Simulation summary

crystal & symmetry & case & theory & remark & result \\
\hline
m-HfO2 & - & tin–nitrogen complex (Sn(Hf)–N(i)), charge -3, on the O site with 3 Hf at 2.04 to 2.14 Å, atom: O with 2 Hf at 2.03 Å, 1 Sn at 2.04 Å, 1 O at 2.41 Å and 1 N at 2.45 Å, 2.0 Å from the defect & r2SCAN ΔSCF & such values missed their lab check & O 1s binding energy shift with respect to the corresponding site in the pristine bulk -0.79 eV; O 1s XPS chemical shift vs. the mean of all oxygen sites in the defect-free crystal -1.03 eV; initial-state O 1s binding-energy shift with respect to the corresponding site in the pristine crystal -0.73 eV; final-state contribution to the O 1s core-level shift relative to the same site in the perfect crystal -0.06 eV \\
gas-phase dissociation HfCp(OH)2 → HfCp(OH) + OH & - & - & r2SCAN-D4//ωB97X-D3(BJ) & not checked against measurements & bond dissociation energy at 0 K 5.60 eV \\
gaseous W(CO)5(PH3) & - & name: pentacarbonyl(phosphine)tungsten & ωB97M-V//ωB97X-D3(BJ) & the ion is at best metastable & C 2p weight in the excess-electron MO of the relaxed anion 51 %; O 2p weight in the excess-electron MO of the relaxed anion 20 %; P 3s weight in the excess-electron MO of the relaxed anion 8 %; H 1s weight in the excess-electron MO of the relaxed anion 4 %; proportion of the added electron's orbital lying outside the occupied shells of the free atoms at the optimized anion geometry 11 %; root-mean-square (RMS) radius of the orbital occupied by the extra electron in the geometry-optimized anion 3.0 Å \\
LuTl3 & Pm-3m & r2SCAN structure & HSE06 + Boltzmann transport with a constant mean free path & not checked against measurements & transverse orbital magnetoresistance Δρ/ρ at Bλ = 100 T nm (averaged over three axes) 3.1 %; transverse orbital magnetoresistance Δρ/ρ at Bλ = 1000 T nm (averaged over three axes) 56 %; orbital magnetoresistance with field parallel to current (average of three axes, B times mean free path = 100 T nm) 1.7 %; orbital magnetoresistance with field parallel to current (average of three axes, B times mean free path = 1000 T nm) 30 % \\
N_O in a-InGaZnO4 & - & charge 0, with N bonded to Ga at 1.95 Å, In at 2.18 Å, In at 2.24 Å, In at 2.51 Å & r2SCAN & a learned potential made the glass & net charge on that N (Bader partitioning) -1.18 e \\
a-InGaZnO (In:Ga:Zn = 1:1:2) & - & O atom (bonded to 1 In, 1 Ga and 2 Zn at 1.86 to 2.26 Å), pristine structure from quench run 2 & HSE06 on r2SCAN geometries & such values missed their lab check; a learned potential made the glass & ¹⁷O NMR quadrupolar coupling parameter C_Q -3.58 MHz \\
H-covered Si(110) surface, apart from the reacting sites & - & reaction SiH3CH3(g) → SiH2CH3* + H* (dissociative adsorption) at two bonded surface atoms (bare Si and bare Si), in-plane supercell area 1.25 nm² & transition-state theory on HSE06-D3(BJ)//r2SCAN+rVV10 with a CCSD(T) cluster correction & r2SCAN+rVV10 missed its lab check on barriers & log10 of the reaction rate per free site in s⁻¹ from the gas at 1 Torr and 400 °C 0.8; log10 of the reaction rate per free site in s⁻¹ from the gas at 1 Torr and 600 °C 1.0; log10 of the reaction rate per free site in s⁻¹ from the gas at 1 Torr and 800 °C 1.1; log10 of the reaction rate per free site in s⁻¹ from the gas at 1 Torr and 1000 °C 1.3; log10 k_ads→TS (k in s⁻¹) at 400 °C 8.7; log10 k_ads→TS (k in s⁻¹) at 600 °C 9.5 \\
the reaction Al(C2H5)(Cp)* → Al(Cp)* + C2H5* on Al-terminated γ-TiAl(110) & - & - & RPBE//rev-vdW-DF2 & this method puts whole depositions too far uphill & energy change of the surface reaction, each species adsorbed on its own -0.32 eV \\
CH4/Mo(321) adsorption system & - & - & RPBE//rev-vdW-DF2 & the same calculation in rev-vdW-DF2 missed its lab check & binding energy to the surface (negative if bound) 0.11 eV \\
O vacancy near the interface of SiO2 on polar 4H-SiC surfaces & - & 4.3 Å into the amorphous SiO2 from interface 2, the C face, (000-1), of 4H-SiC against SiO2, at a site bonded to 2 Si, Fermi level at the VBM of 4H-SiC, against O2 molecules & r2SCAN & one site in one model; not checked against measurements & ΔEf, charge state 0 5.86 eV \\
a-InGaZnO (In:Ga:Zn = 2:1:2) & - & O atom (bonded to 2 In, 1 Ga and 1 Zn; to 1 In, 1 Ga and 1 Zn without the defect; 3.12 Å from the defect) at an O vacancy holding one H (charge -1; as H on metal; the missing O was bonded to 2 Ga and 1 Zn; nearest metals Zn at 1.7 Å, Ga at 1.8 Å, Ga at 2.6 Å, Zn at 2.9 Å and In at 3.2 Å) & r2SCAN & such values missed their lab check; a learned potential made the glass; it may ionize in a larger cell; metals trap two of the electrons, and in HSE06 such forms are almost never as stable as charge +1; includes a lasting rearrangement of the glass & ¹⁷O NMR quadrupolar coupling parameter C_Q -2.67 MHz; asymmetry ηQ of the quadrupole coupling tensor 0.81 \\
Ga1 N1 & - & molybdenum substituting for gallium, total spin moment of 1 μB in the +2 charge state and 2 μB in the +1 charge state & HISS & this method missed its lab check & (+2/+1) CTL above the VBM 1.38 eV; (+2/+1) CTL below the CBM 2.68 eV \\
C & No. 227 & erbium substitutional & HSE06 & not converged with the cell's size; a charge may not be stable; the host's gap may be too narrow; not checked against measurements; 4f levels left out & (+2/+1) CTL above the VBM 0.17 eV; (+2/+1) CTL below the CBM 5.13 eV \\
SiO2/Si0.75Ge0.25(001) stack (unstrained substrate) & - & O atom (bonded to 2 Si at 1.61 to 1.62 Å with an angle of 158°; 0.2 Å into the Si0.75Ge0.25 from the interface) in a stack & PBEsol ΔSCF on HSE06 geometries & atoms' shifts narrowly missed their lab check; one small model of the interface; the alloy is an ordered stand-in; includes this model's interface dipole & O 1s chemical shift from the average binding energy in the bulk-like region of the amorphous SiO2 -1.36 eV; initial-state ΔBE(O 1s) vs. mean line in the a-SiO2 interior -0.22 eV; O 1s binding-energy shift due to final-state effects (reference: average line inside the amorphous SiO2 film) -1.14 eV \\
out-diffusion of H at the tetragonal MoSi2(112) surface with Si termination & - & H areal density 1.2 × 10¹⁴ cm⁻², depth 2.15–4.3 Å → 0–2.15 Å, lowest-energy subsurface site in each range, w/o tunneling & RPBE + harmonic transition-state theory on rescaled rev-vdW-DF2 geometries and vibrations & not checked against measurements & log10 k (k in s⁻¹) at 200 °C 12.7; log10 k (k in s⁻¹) at 300 °C 12.8; log10 k (k in s⁻¹) at 400 °C 12.9 \\
5-atom Ir nucleus on Ir(111) (homoepitaxy) & - & putative global minimum, unreacted with the surface & PBEsol & the same calculation in r2SCAN+rVV10 missed its lab check & average adatom–adatom binding energy per atom of the cluster, isolated-adatom reference (positive = attractive) 0.95 eV; E/atom above the bulk metal 1.29 eV; binding energy per atom relative to free atoms (positive = bound) 7.09 eV; energy cost of dividing into two surface-bound clusters with 3 and 2 atoms 1.83 eV \\
bare Ru(0001) & - & isopropoxodimethylaluminium adsorbed on a full inhibitor layer of butanethiol (bound by BuSH → C4H9S* + ½ H2; 5.7 per nm²), 1.57 nm² cell, gas at 10 Pa & transition-state theory on r2SCAN+rVV10 & not checked against measurements; with estimated vibrations & log10(equilibrium coverage) of the molecularly adsorbed species at 250 °C, as a fraction of sites and with reactions neglected -9.9 \\
Al3 Zr4 & No. 191 & r2SCAN-relaxed structure & HSE06 & - & mean Fermi velocity vF 6.61 ×10⁵ m/s \\
Ge(100)-2×1 covered by OH and H (one each per dimer), same-side OH arrangement along the dimer row & - & reaction O-H* + SiH2(NEt2)2 → O-SiH2(NEt2)* + HNEt2 (first ligand exchange), in-plane supercell area 1.28 nm² & rev-vdW-DF2//r2SCAN+rVV10 & r2SCAN+rVV10 missed its lab check on barriers; crowded by its periodic images & forward reaction barrier from the adsorbed state 0.40 eV; energy of the transition state above the separated reactants -0.42 eV; reverse barrier height with respect to the products in their adsorbed state 0.77 eV; energetic span δE, max(Ej − Ei) with state j after state i, desorption included 0.40 eV \\
insertion channel of the gas-phase SiCl2 + WOF4 reaction leading to WO(SiCl2F)F3 & - & - & ωB97X-D3(BJ) & - & length of the reacting W–F bond in the first reactant 1.85 Å; Mayer bond order of the first reactant's reacting tungsten–fluorine bond 1.02; W Hirshfeld charge (first reactant) 1.01 e \\
fluorinated β-Ga2O3(010) with 11.6 F/nm² & - & reaction Ga(OCH3)3* → Ga vacancy + Ga(OCH3)3(g) at a top Ga atom (originally bonded to 3 F and 2 O), 1.37 nm² slab cell & HSE06-D3(BJ)//r2SCAN+rVV10 & not checked against measurements; a state may be metastable; the surface is metastable, as it has a lower form & etch product desorption energy 5.35 eV \\
amorphous In-Zn oxide (In:Zn = 1:1) & - & Zn atom (neighbours O at 1.94, 1.97, 2.00 and 2.45 Å; H at 1.66 Å; nearest metal Zn at 2.68 Å; 1.66 Å from the defect) at interstitial H (charge 0; as H on metal; nearest metals Zn at 1.7 Å, In at 2.2 Å, Zn at 2.3 Å, In at 2.6 Å and Zn at 2.9 Å) & HSE06 on r2SCAN geometries & a learned potential made the glass; the structure isn't a minimum in HSE06; the isotropic part lacks core polarization; this form is never the stable one in HSE06 & ⁶⁷Zn Fermi contact coupling constant -28.7 MHz; principal value of A(⁶⁷Zn) with the smallest magnitude -9.9 MHz; intermediate-magnitude principal value of the ⁶⁷Zn hyperfine tensor -29.8 MHz; largest-magnitude principal value of the ⁶⁷Zn hyperfine tensor -46.2 MHz \\
adsorbate-free Pd(111) & - & Cl atom (in ClMoO2; bonded to Mo, and to Pd of the surface) of the adsorbed product of the step MoO2Cl2 → MoO2Cl* + Cl*, at a coverage of 0.95/nm² & PBEsol ΔSCF on r2SCAN+rVV10 geometries & not checked against measurements; the product may have lower forms & Cl 2p3/2 XPS chemical shift referenced to Cl bonded to Mo in the free MoO2Cl2 molecule after addition of the adsorbate-free surface's work function -2.70 eV \\
isolated system of one neutral lithium atom and one neutral thallium atom & - & lowest state found, referenced to the free atoms & scalar-relativistic PBE0 & not checked against measurements & E_int at R = 0.4 Å 780.5 eV; E_int at R = 0.45 Å 564.0 eV; E_int at R = 0.5 Å 417.4 eV; E_int at R = 0.6 Å 243.3 eV \\